Q: What does r²SCAN give for iridium monoboride (P63/mmc)?
A: The electrons per atom (filled shells, Ir 5d) is 7.8, the band centre from the Fermi level (filled shells, Ir 5d) is -4.21 eV, the electrons per atom (filled shells, B 2p) is 2.5 and the band centre from the Fermi level (filled shells, B 2p) is -6.54 eV.

Task: estimate the r²SCAN+rVV10 result for LuSeI (Pmmn).
Answer: electrons per atom (filled shells, Lu 5d) 1.9, electrons per atom (filled shells, Lu 4f) 14, band centre from the valence band top (filled shells, Lu 4f) -4.30 eV, electrons per atom (filled shells, Se 4p) 4.7, band centre from the valence band top (filled shells, Se 4p) -2.01 eV and electrons per atom (filled shells, I 5p) 5.3

Q: What does r²SCAN give for Cr6MoV5 (Cmmm)?
A: The electrons per atom (filled shells, V 3d) is 3.9, the band centre from the Fermi level (filled shells, V 3d) is -1.56 eV, the electrons per atom (filled shells, Mo 4d) is 5.3, the band centre from the Fermi level (filled shells, Mo 4d) is -2.53 eV, the electrons per atom (filled shells, Cr 3d) is 5.2 and the band centre from the Fermi level (filled shells, Cr 3d) is -1.65 eV.

Task: estimate the r²SCAN result for Al2Cu2PdIrZr2 (P-4m2).
Answer: electrons per atom (filled shells, Zr 4d) 3.2, band centre from the Fermi level (filled shells, Zr 4d) -2.77 eV, electrons per atom (filled shells, Ir 5d) 8.0, band centre from the Fermi level (filled shells, Ir 5d) -3.16 eV, electrons per atom (filled shells, Pd 4d) 9.2 and band centre from the Fermi level (filled shells, Pd 4d) -3.87 eV

Task: estimate the r²SCAN result for IrRhLaGe2 (P4/nmm).
Answer: electrons per atom (filled shells, La 5d) 2.1, band centre from the Fermi level (filled shells, La 5d) -2.83 eV, electrons per atom (filled shells, La 4f) 0.2, band centre from the Fermi level (filled shells, La 4f) -1.92 eV, electrons per atom (filled shells, Rh 4d) 8.4 and band centre from the Fermi level (filled shells, Rh 4d) -2.79 eV

Q: What does r²SCAN+rVV10 give for Cs3RbK4I8 (R-3m)?
A: The electrons per atom (filled shells, Cs 5p) is 6.0, the band centre from the valence band top (filled shells, Cs 5p) is -6.89 eV, the electrons per atom (filled shells, Rb 4p) is 6.0, the band centre from the valence band top (filled shells, Rb 4p) is -9.58 eV, the electrons per atom (filled shells, K 3p) is 6.0 and the band centre from the valence band top (filled shells, K 3p) is -12.24 eV.

Task: estimate the r²SCAN+rVV10 result for C12H12Cl2GaN (P21).
Answer: electrons per atom (filled shells, Ga 4p) 1.0, band centre from the valence band top (filled shells, Ga 4p) -3.03 eV, electrons per atom (filled shells, C 2p) 2.9, band centre from the valence band top (filled shells, C 2p) -4.59 eV, electrons per atom (filled shells, Cl 3p) 5.4 and band centre from the valence band top (filled shells, Cl 3p) -2.19 eV

Q: What does r²SCAN+rVV10 give for C7H10N2O6 (C2/c)?
A: The electrons per atom (filled shells, C 2p) is 2.3, the band centre from the valence band top (filled shells, C 2p) is -5.11 eV, the electrons per atom (filled shells, H 1s) is 0.6, the band centre from the valence band top (filled shells, H 1s) is -5.59 eV, the electrons per atom (filled shells, O 2p) is 4.7 and the band centre from the valence band top (filled shells, O 2p) is -3.09 eV.

Task: estimate the r²SCAN result for InHf2N (R-3m).
Answer: electrons per atom (filled shells, N 2p) 4.0 and band centre from the Fermi level (filled shells, N 2p) -6.02 eV

Q: What does r²SCAN+rVV10 give for YTlFr2I6 (Fm-3m)?
A: The electrons per atom (filled shells, Tl 6s) is 1.9, the band centre from the valence band top (filled shells, Tl 6s) is -3.65 eV, the electrons per atom (filled shells, Tl 6p) is 1.1, the electrons per atom (filled shells, Y 4d) is 1.8, the electrons per atom (filled shells, I 5p) is 5.4 and the band centre from the valence band top (filled shells, I 5p) is -1.39 eV.

Task: estimate the r²SCAN result for Y3AgGa3 (C2/m).
Answer: electrons per atom (filled shells, Ga 4p) 2.5 and band centre from the Fermi level (filled shells, Ga 4p) -1.98 eV

Q: What does r²SCAN give for Sn3Pt12Cr (P4/mmm)?
A: The electrons per atom (filled shells, Cr 3d) is 4.9, the band centre from the Fermi level (filled shells, Cr 3d) is -1.94 eV, the electrons per atom (filled shells, Pt 5d) is 9.0, the band centre from the Fermi level (filled shells, Pt 5d) is -3.48 eV, the electrons per atom (filled shells, Sn 5s) is 1.4 and the band centre from the Fermi level (filled shells, Sn 5s) is -8.28 eV.

Task: estimate the r²SCAN+rVV10 result for IrSr3Sb3 (C2/m).
Answer: electrons per atom (filled shells, Ir 5d) 8.4, band centre from the Fermi level (filled shells, Ir 5d) -2.43 eV, electrons per atom (filled shells, Sb 5s) 1.7, band centre from the Fermi level (filled shells, Sb 5s) -9.24 eV, electrons per atom (filled shells, Sb 5p) 4.2 and band centre from the Fermi level (filled shells, Sb 5p) -2.40 eV

Q: What does r²SCAN+rVV10 give for IrCa6Te2 (P-62m)?
A: The electrons per atom (filled shells, Ir 5d) is 8.7, the band centre from the Fermi level (filled shells, Ir 5d) is -1.93 eV, the electrons per atom (filled shells, Te 5s) is 1.9, the band centre from the Fermi level (filled shells, Te 5s) is -12.51 eV, the electrons per atom (filled shells, Te 5p) is 5.3 and the band centre from the Fermi level (filled shells, Te 5p) is -4.20 eV.

Q: What does r²SCAN+rVV10 give for manganese bismuth selenide (Fd-3m)?
A: The electrons per atom (filled shells, Bi 6s) is 2.0, the band centre from the valence band top (filled shells, Bi 6s) is -10.05 eV, the electrons per atom (filled shells, Bi 6p) is 2.3, the electrons per atom (filled shells, Mn 3d) is 5.3, the band centre from the valence band top (filled shells, Mn 3d) is -2.76 eV and the electrons per atom (filled shells, Se 4p) is 4.7.

Q: What does r²SCAN give for V2FeRh (P4/mmm)?
A: The electrons per atom (filled shells, V 3d) is 3.9, the band centre from the Fermi level (filled shells, V 3d) is -2.33 eV, the electrons per atom (filled shells, Fe 3d) is 6.7, the band centre from the Fermi level (filled shells, Fe 3d) is -3.09 eV, the electrons per atom (filled shells, Rh 4d) is 8.3 and the band centre from the Fermi level (filled shells, Rh 4d) is -3.51 eV.